Calculated properties

With DFT-PBEsol, we obtain for the (110) face of PdIrHfSc in F-43m (4.6 Å thick film) an E<sub>surf</sub> of 1.54 J m-2. Calculations on the (10-10) face of SnPd<sub>2</sub>Y in P6<sub>3</sub>/mmc (3.9 Å thick film) with DFT-HSE06 (remark: doubtful: it includes the strain energy of another functional's geometry) yield an E<sub>surf</sub> of 1.53 J m-2. Calculations on the (010) face of RhV<sub>4</sub> in C2/m (8.3 Å thick film) with DFT-HSE06 (remark: doubtful: it includes the strain energy of another functional's geometry) yield an E<sub>surf</sub> of 2.90 J m-2. Calculations on the (110) face of Pt<sub>5</sub>YMg<sub>4</sub> in P4/mmm (9.4 Å thick film) with r²SCAN+SOC (remark: doubtful: it includes the strain energy of another functional's geometry) yield an E<sub>surf</sub> of 1.10 J m-2. With DFT-PBEsol, we obtain for the (100) face of Ti<sub>2</sub>Te in I4/mmm (8.7 Å thick film) an E<sub>surf</sub> of 1.55 J m-2. Calculations on the (10-10) surface of CoGa2Al6 in P-62m (17.8 Å film) with DFT-r2SCAN yield an E<sub>surf</sub> of 0.96 J m-2. Calculations on the (10-10) face of PdTiSi in P-62m (9.2 Å thick film) with DFT-HSE06 (remark: doubtful: it includes the strain energy of another functional's geometry) yield an E<sub>surf</sub> of 2.13 J m-2. Calculations on the (11-20) surface of KCaBiI6 in P312 (3.9 Å film) with PET-OMAD-S (machine-learned potential) yield an E<sub>surf</sub> of 0.16 J m-2. With DFT (LDA), we obtain for the (110) face of Al<sub>4</sub>Ni<sub>5</sub>Sc in P4/mmm (6.1 Å thick film) (remark: doubtful: it includes the strain energy of another functional's geometry) an E<sub>surf</sub> of 1.87 J m-2. With DFT-r2SCAN, we obtain for the (11-20) face of AlCuPt in P-3m1 (8.5 Å thick film) an E<sub>surf</sub> of 1.49 J m-2. With DFT-HSE06, we obtain for the (0001) surface of Cu2Sn3 in P63/mmc (6.3 Å film) (remark: doubtful: it includes the strain energy of another functional's geometry) an E<sub>surf</sub> of 0.75 J m-2. With DFT-HSE06, we obtain for the (110) face of MgCaF<sub>4</sub> in C2/c (9.6 Å thick film) an E<sub>surf</sub> of 0.64 J m-2. With DFT-r2SCAN, we obtain for the (111) face of ordered W<sub>0.5</sub>Mo<sub>0.5</sub> in Fd-3m (7.3 Å thick film) an E<sub>surf</sub> of 3.79 J m-2. Calculations on the (001) surface of InRhO3 in Pnma (10.5 Å film) with DFT-PBEsol yield an E<sub>surf</sub> of 1.52 J m-2. With DFT-r2SCAN, we obtain for the (11-20) face of Ni<sub>2</sub>RuW<sub>2</sub>Si<sub>4</sub> in P3m1 (5.9 Å thick film) an E<sub>surf</sub> of 1.98 J m-2. With DFT-r2SCAN, we obtain for a Nb₂O₈TiW(100) slab in Cmmm, #65 (film 10.2 angstroms in thickness) an E<sub>surf</sub> of 1.02 J m-2. With EAM (force field), we obtain for the (0001) face of Ag<sub>3</sub>AuPt<sub>2</sub> in P-3m1 (21.2 Å thick film) an E<sub>surf</sub> of 0.71 J m-2. Calculations on the (001) face of GaTi<sub>2</sub> in Cmcm (11.3 Å thick film) with r²SCAN+SOC (remark: doubtful: it includes the strain energy of another functional's geometry) yield an E<sub>surf</sub> of 1.97 J m-2. Calculations on the (010) face of AlCa<sub>2</sub>Si in Amm2 (19.9 Å thick film) with PBEsol+D3 (remark: doubtful: it includes the strain energy of another functional's geometry) yield an E<sub>surf</sub> of 1.09 J m-2. With PET-OMat-S (machine-learned potential), we obtain for the (010) face of CoMoNbTi in Imm2 (6.4 Å thick film) an E<sub>surf</sub> of 2.11 J m-2. Calculations on the (100) surface of PbSnS2 in Pmmn (8.2 Å film) with DFT-PBEsol yield an E<sub>surf</sub> of 0.28 J m-2. With DFT-PBEsol, we obtain for the (10-10) face of InCuGd in P-62m (6.4 Å thick film) an E<sub>surf</sub> of 1.40 J m-2. Calculations on the (100) face of CuScMg<sub>2</sub> in I4/mmm (6.7 Å thick film) with DFT-r2SCAN yield an E<sub>surf</sub> of 1.11 J m-2. With DFT-PBEsol, we obtain for the (110) surface of Cr3Si4 in I4/mmm (8.5 Å film) an E<sub>surf</sub> of 2.06 J m-2.